Compound  Symmetry  System  Theory  Remark  Result
PbTe0.629S0.371  Fm-3m  randomly substituted solid solution  r2SCAN+rVV10  -  mean Pb–Te NN distance 3.22 Å; mean Pb–S NN distance 3.06 Å
Cr5AlSe8  F-43m  (311) surface plane, outermost layer Cr (out of 3 Cr), subsurface 2 Se (out of 3 Se) and Cr, from the bulk band edges  HSE  -  electron affinity 3.9 eV
Nb2S9  P-1  substitutional oxygen on the sulfur site (O_S), 2i site, fractional coordinates 0.44, 0.74, 0.89, growth regime where this defect forms most readily  r2SCAN+rVV10 with HSE06 band edges  further charges may be stable  energy of formation for net charge +1 with the electron chemical potential at the VBM 1.79 eV; energy of formation for net charge 0 with the electron chemical potential at the VBM 1.62 eV
MoTeS  P63mc  -  r2SCAN+rVV10  -  NN Mo–S separation 2.43 Å; NN Mo–Te separation 2.71 Å
Sr3Si2As4  C2/c  N on As's site, site 8f at 0.25 0.2 0.28, in the growth that favours it most  r2SCAN+rVV10 with HSE06 band edges  -  energy of formation for net charge 0 with the electron chemical potential at the VBM 1.82 eV
beta-Si3N4  P6_3/m  substitutional germanium on the silicon site paired with substitutional phosphorus on the silicon site (Ge_Si–P_Si)  r²SCAN  Ge_Si–P_Si(-3) has rearranged away from the named sites; some electrons of Ge_Si–P_Si(-3) may be the host's own  binding energy of the complex ((Ge_Si-P_Si) (q = -3) from Ge_Si (q = -2) + P_Si (q = -1), energy released on pairing) -0.49 eV
wurtzite AlSb  -  substitutional silicon on the aluminum site (Si_Al), Δμ at the growth limit of lowest defect ΔH_f  r2SCAN+rVV10 with HSE06 band edges  -  formation energy with the Fermi level at midgap 1.00 eV
ZrSe3  P21/m  neutral Zr vacancy, Zr-rich  r2SCAN+rVV10  -  defect formation enthalpy ΔH_f 7.1 eV